Calculated properties

r2SCAN meta-GGA predicts that AlRh4Ca2Si3 (P-4m2, no. 115) has an orbital-resolved DOS at EF for Ca 3d (eV⁻¹ per Ca atom) of 0.32, an orbital-resolved DOS at EF for Rh 4d (eV⁻¹ per Rh atom) of 0.37, an orbital-resolved DOS at EF for Al 3p (eV⁻¹ per Al atom) of 0.41 and an orbital-resolved DOS at EF for Si 3p (eV⁻¹ per Si atom) of 0.36. r2SCAN meta-GGA predicts that Pt5YGe (P4/mmm, no. 123) has an orbital-resolved DOS at EF for Y 4d (eV⁻¹ per Y atom) of 0.11, an orbital-resolved DOS at EF for Pt 5d (eV⁻¹ per Pt atom) of 0.19, an orbital-resolved DOS at EF for Ge 4s (eV⁻¹ per Ge atom) of 0.031 and an orbital-resolved DOS at EF for Ge 4p (eV⁻¹ per Ge atom) of 0.12. r2SCAN meta-GGA predicts that Mg2Pd2In (R-3m) has an orbital-resolved DOS at EF for Pd 4d (eV⁻¹ per Pd atom) of 0.22, an orbital-resolved DOS at EF for In 5s (eV⁻¹ per In atom) of 0.057 and an orbital-resolved DOS at EF for In 5p (eV⁻¹ per In atom) of 0.72. r2SCAN meta-GGA predicts that AgPd2S (P21/c, no. 14) has an orbital-resolved DOS at EF for Pd 4d (eV⁻¹ per Pd atom) of 0.49, an orbital-resolved DOS at EF for Ag 4d (eV⁻¹ per Ag atom) of 0.074 and an orbital-resolved DOS at EF for S 3p (eV⁻¹ per S atom) of 0.61.